Simulation summary

trigonal YAlSi₂ (yttrium aluminum silicide) in P3̄m1, No. 164 was studied in TM, where its computed band gap Eg equals 0.00 eV.
The Se_S⁰ defect (site 1 of 2) in trigonal Pb₆S₂Se₃Te in P3m1, No. 156 (vs. pure elements, 36 atoms/cell) was studied in optB88-vdW (remark: doubtful: it includes the strain energy of another functional's geometry), where its formation energy equals 0.36 eV.
Within r²SCAN, a neutral Ru vacancy in Ta3WRu2 in P4/mmm (24-atom cell) is found to have a D(E) averaged from about 0.4 eV below to about 0.4 eV above EF of 0.575 states/eV per atom.
The Rb_Ba defect in tetragonal ordered Ba₀.₅Ca₀.₅Au in P4/mmm, No. 123 (1 of 8 replaced) was studied in r²SCAN, where its lattice parameter a equals 3.826 Å, its cell length c equals 7.517 Å, its mean distance between the dopant and its 14 nearest neighbours equals 3.657 Å and its ΔV/V (per-atom volumes) equals 0.447 %.
monoclinic HfZr₂Cr₂N₅ (hafnium zirconium chromium nitride) in C2/m, No. 12 was studied in r²SCAN, where its longitudinal acoustic velocity (polycrystalline average) equals 7.268 km s⁻¹, its S-wave velocity of the polycrystalline material equals 4.243 km s⁻¹ and its Debye temperature ΘD from the average sound velocity equals 630.4 K.
Within LDA, the (1 1 0) face of cubic TiVRuSn intermetallic in F4̄3m, No. 216 (11.1 Å slab) is found to have a vacuum work function of 4.55 eV.
Within HSE06, P substituting for S (site 1 of 3) in BeLa3LuS7 in P63 (1 in 14) (remark: doubtful) is found to have a net μ_spin per cell of 1 μ_B.
Ge substituting for Si in Cu2CdSiS4 in Pmn21 (1 in 4) was studied in HSE06, where its substitution energy E_sub equals 0.99 eV.
The (1 1 0) face of tetragonal Ru₂AlSi (ruthenium aluminum silicide) in P4/mmm, No. 123 (8.3 Å slab) was studied in r²SCAN, where its vacuum work function equals 4.77 eV.
The Fe_Ag defect in tetragonal Ti₂Ag intermetallic in I4/mmm, No. 139 (1 of 9 replaced) was studied in r²SCAN, where its lattice parameter a equals 2.940 Å, its cell length c equals 11.74 Å, its mean distance between the dopant and its 12 nearest neighbours equals 2.878 Å and its ΔV/V (per-atom volumes) equals -0.997 %.
Within r²SCAN, the Ca_Mg defect (4-fold site) in hexagonal Mg₆YAg₄ intermetallic in P6̄m2, No. 187 (1 of 18 replaced) is found to have a D(E) averaged from about 0.4 eV below to about 0.4 eV above EF of 0.427 states/eV per atom.
The Si_Sb defect in hexagonal Hf₄C₂SbTe in P6̄m2, No. 187 (1 of 4 replaced) was studied in rMS-RPBEl, where its D(E) averaged from about 0.4 eV below to about 0.4 eV above EF equals 0.331 states/eV per atom.
The V_Ga⁰ defect (site 1 of 4) in monoclinic Ga₂NP in Cm, No. 8 (32-atom host supercell) was studied in r²SCAN, where its average nearest-neighbor outward relaxation at the defect site equals 0.105 Å and its largest displacement of a host atom equals 0.790 Å.
Within PET-OMat-S (machine-learned potential), La2YAg6Al6 in Fmmm is found to have an atomic volume of 21.3 Å3/atom.
A neutral Cs vacancy in Cs2NaAsBr6 in Fm-3m (30-atom cell, from the pure elements) was studied in PBEsol, where its formation energy equals 4.75 eV.
monoclinic Ti₄Co₃IrRh₄ intermetallic in P2/c, No. 13 was studied in HSE06, where its computed band gap Eg equals 0.00 eV.
rhombohedral BaAu₆Si₈ (barium gold silicide) in R3̄, No. 148 was studied in r²SCAN, where its lattice parameter a equals 9.018 Å and its cell length c equals 12.26 Å.
Within r²SCAN, the Ta_Cr defect in A15 Cr₃Ir (1 of 24 replaced) is found to have a substitution energy E_sub of -0.50 eV.
double perovskite La₂ZnRhO₆ was studied in r²SCAN (remark: doubtful: the gap is so narrow that the bands may be crossed or inverted), where its computed band gap Eg equals 0.05 eV.
monoclinic Co₄Pd₃Ni₃ intermetallic in Cm, No. 8 was studied in r²SCAN+rVV10, where its D(E) averaged from about 0.4 eV below to about 0.4 eV above EF equals 0.971 states/eV per atom, its degree of spin polarisation around EF equals -72.54 % and its maximum site-projected spin moment equals 2.114 μ_B.
Within HSE06, a (010) film of CaMg5Sn6 (about 14 Å thick ({110} on the underlying tetragonal axes), with Zn for the outermost Mg) is found to have a computed band gap Eg of 0.00 eV.
Within HSE06, monoclinic ordered Sn₀.₁₂₅Ge₀.₈₇₅Se in Pm, No. 6 is found to have a computed largest Eg near the Fermi energy of 1.334 eV and a computed energy separation between the highest filled and lowest empty states of 1.334 eV.
The V_As⁰ defect in trigonal ordered AlAs₀.₂₅Sb₀.₇₅ in P3m1, No. 156 (72-atom host supercell) was studied in r²SCAN+D3(BJ), where its computed energy separation between the highest filled and lowest empty states equals 0.000 eV.
trigonal Pd₂AuSe₃ (palladium gold selenide) in P3̄m1, No. 164 was studied in optB88-vdW, where its D(E) averaged from about 0.4 eV below to about 0.4 eV above EF equals 0.368 states/eV per atom.